Simulation summary

Compound  Space group  Theory  me* [m_0]
Al1 Ga1 Mg1 Se2 Te2  C2  r2SCAN+rVV10  0.35
C7H7BBr2O4  P-1  r2SCAN+rVV10  3.00